First-principles data

| Crystal | System | Method | Remark | Closest bonding distance of adsorbate Co to surface Mo [Å] |
|---|---|---|---|---|
| dicobalt hexacarbonyl tert-butylacetylene adsorbed on bare Mo(110) | molecularly adsorbed at 0.65 per nm² | vdW-DF2 | partly dissociated, with a bond stretched by over 18% | 2.56 |